Crystal & Case & Functional & Remark & Distance between S and its nearest neighbor Nb in the +2 charge state [angstrom] & off-centre displacement of the S atom at charge +2 [angstrom] & Distance between S and its nearest neighbor Nb in the 0 charge state [angstrom] & off-centre displacement of the S atom at charge 0 [angstrom] \\
\hline
alpha-NbO$_{2}$ & S on the O site, on the 16f site with 3 Nb neighbours at a mean 2.04 Å & HSE06 & this charge state isn't settled & 2.34 & 0.12 & 2.35 & 0.12 \\